Computed values

## Mg2LaSnGe, (100) film, about 9 Å thick, with In for the outermost Mg
GGA-PBEsol results
mean nearest-neighbour distance: 2.822 Å
height difference Δz between the highest and lowest atoms: 7.334 Å
distance from a substituted site to the nearest host atom in the film: 2.920 Å

## CoAl (space group P3m1, No. 156), (11-20) surface, 8.0 Å slab
r²SCAN results
mean nearest-neighbour distance: 2.397 Å
slab thickness between the outermost nuclei: 7.035 Å
minimum atomic pair distance r_min: 2.320 Å

## In2TeS4 (space group I4/m, No. 87), (100) surface, 14.5 Å slab
r²SCAN results
mean nearest-neighbour distance: 2.474 Å
slab thickness between the outermost nuclei: 13.96 Å
minimum atomic pair distance r_min: 2.415 Å

## HfMoSi4 (space group P4/mmm), (110) surface, 4.5 Å film
r²SCAN results
mean nearest-neighbour distance: 2.552 Å
slab thickness between the outermost nuclei: 2.241 Å
minimum atomic pair distance r_min: 2.511 Å

## TaRuCu2 (space group I4/mmm, No. 139), (100) surface, 9.1 Å slab
r²SCAN results
mean nearest-neighbour distance: 2.527 Å
slab thickness between the outermost nuclei: 7.207 Å
minimum atomic pair distance r_min: 2.463 Å

## Pd3Au (space group I4/mmm), (100) surface, 7.9 Å film
r²SCAN results
mean nearest-neighbour distance: 2.772 Å
slab thickness between the outermost nuclei: 6.008 Å
minimum atomic pair distance r_min: 2.763 Å

## YSc4N5 (space group I4/m, No. 87), (100) surface, 7.2 Å slab
r²SCAN results
mean nearest-neighbour distance: 2.110 Å
slab thickness between the outermost nuclei: 6.332 Å
minimum atomic pair distance r_min: 2.003 Å

## MgZn4S4Se (space group Imm2), (100) surface, 3.9 Å film
HSE results
mean nearest-neighbour distance: 2.282 Å
slab thickness between the outermost nuclei: 2.959 Å
minimum atomic pair distance r_min: 2.245 Å

## PdIn4 (space group P4/nbm), (001) surface, 5.8 Å film
GGA-PBEsol results
mean nearest-neighbour distance: 2.777 Å
slab thickness between the outermost nuclei: 3.027 Å
minimum atomic pair distance r_min: 2.777 Å

## TiS2 (space group R3m), sheet, 1 layer
r2SCAN+D3(BJ) results
mean nearest-neighbour distance: 2.438 Å
height difference Δz between the highest and lowest atoms: 2.997 Å
length of lattice vector a: 3.332 Å

## RbCrSe2 (space group R-3m, No. 166), (11-20) surface, 7.6 Å slab
r²SCAN results
mean nearest-neighbour distance: 2.702 Å
slab thickness between the outermost nuclei: 6.930 Å
minimum atomic pair distance r_min: 2.413 Å

## CoAuCu4Sn6 (space group P-3m1, No. 164), (10-10) surface, 10.6 Å slab
GGA-PBEsol results
mean nearest-neighbour distance: 2.562 Å
slab thickness between the outermost nuclei: 9.451 Å
minimum atomic pair distance r_min: 2.458 Å